DD-PBE0 on HSE06 geometries predicts that La on Zr's site in monoclinic ZrO2 (P21/c) (charge +1, spin 1, about C1 symmetry, nucleus: Zr with 7 O at 2.03 to 2.33 Å, 3.96 Å from the atom with the most spin) (remark: a lower, rearranged state exists) has a ⁹¹Zr nuclear quadrupole coupling constant (NQCC) of 25.9 MHz and a net unpaired spin inside the atomic Voronoi polyhedron of 0.006 electrons.